Calculated properties

gas-phase dissociation GaMe(OMe) → Ga(OMe) + CH3 by PBE0-D3(BJ)//ωB97X-D3(BJ) (remark: not checked against measurements) → bond cleavage energy at 0 K 0.94 eV
the gas-phase dissociation n-C4F9 → C2F5 + C2F4, parent molecule: nonafluorobutyl radical by ωB97M-V//ωB97X-D3(BJ) (remark: not checked against measurements) → bond cleavage energy at 0 K 1.57 eV
the gas-phase dissociation LaCl3(PH3) → LaCl3 + PH3 by B2GP-PLYP-D3(BJ)//ωB97X-D3(BJ) (remark: not checked against measurements) → bond cleavage energy at 0 K 0.81 eV
the gas-phase dissociation SOF → SO + F by CCSD(T)//ωB97X-D3(BJ) (remark: not checked against measurements) → bond cleavage energy at 0 K 3.60 eV
gas-phase dissociation TiCl(OEt) → Ti(OEt) + Cl by CCSD(T)//ωB97X-D3(BJ) (remark: not checked against measurements; a ground state's spin is unsure) → bond cleavage energy at 0 K 5.46 eV
the gas-phase dissociation Pt(OAc) → Pt + OAc by ωB97M-V//ωB97X-D3(BJ) (remark: not checked against measurements; a ground state's spin is unsure) → bond cleavage energy at 0 K 3.07 eV
Fe(CO)(NO)(g) dissociating to Fe(CO)(g) and NO(g) by PBE0-D3(BJ)//ωB97X-D3(BJ) (remark: not checked against measurements; the double hybrid and the other functionals disagree; a ground state's spin is unsure) → bond cleavage energy at 0 K 2.31 eV
gas-phase dissociation HfEtCl3 → HfCl3 + C2H5 by r2SCAN-D4//ωB97X-D3(BJ) (remark: not checked against measurements) → bond cleavage energy at 0 K 2.97 eV